First-principles data

According to r²SCAN, paired Al-on-Sr and Sr-on-Al antisites in strontium hexaaluminate in P6$_{3}$/mmc, #194 (charge: 0) (remark: ends as another defect, in which an exchanged atom lies far from the site that it was given) has an energy cost of swapping two nearby atoms of 6.65 eV.
At the r²SCAN level, the (100) surface of Ba3Ga10GeO20 in C2/m (ending in 2 O over Ba, from the bulk band edges) shows an E$_{vac}$ − E$_{CBM}$ of 2.16 eV.
At the r²SCAN level, a (11$\bar{2}$0) slab of Ir3 Se8 in R$\bar{3}$, #148 (IrSe$_{2}$ termination above Se) shows a workfunction of 5.16 eV.
According to r²SCAN, Ir1 O4 Ru1 in Cmmm, #65 has a magnetic moment of 0.00 μB per atom.
According to r2SCAN+rVV10, a (100) slab of Ba2 Bi1 In1 Se5 in Cmc2$_{1}$, #36 (Ba2 Bi1 In1 Se5 termination above Ba2 Bi1 In1 Se5) has a surface energy of 0.74 J m⁻².
At the r2SCAN+rVV10 with HSE06 band edges level, a native Si interstitial in silicon diselenide in P2$_{1}$/c, #14 (at the allowed chemical potentials that minimize its formation energy) shows a formation energy (charge +3, Fermi level at VBM) of 0.52 eV, a formation energy (charge +2, Fermi level at VBM) of 0.16 eV, a formation energy (charge +1, Fermi level at VBM) of 1.20 eV, a formation energy (charge 0, Fermi level at VBM) of 2.28 eV, a formation energy (charge -1, Fermi level at VBM) of 4.78 eV and a formation energy (charge -2, Fermi level at VBM) of 7.59 eV.
At the r2SCAN+rVV10 with HSE06 band edges level, In vacancy in CuPt-ordered In2AsP in R3m (site 3a at 0 0 0) (remark: further charges may be stable) shows a zero-phonon line for hole capture in charge state -3 of 0.66 eV, a d$_{FC}$ (hole capture, initial charge state -3) of 0.06 eV, an emission peak energy for radiative hole capture in charge state -3 of 0.60 eV and a PL band width W(300 K) for hole capture by the -3 state of 0.13 eV.
According to r²SCAN, a (100) slab of L12 TaIr$_{3}$ in Pm$\bar{3}$m, #221 (a half-occupied layer of Ir termination above TaIr) has an Ir surface-atom displacement along the outward normal, referenced to the slab center of -0.26 Å.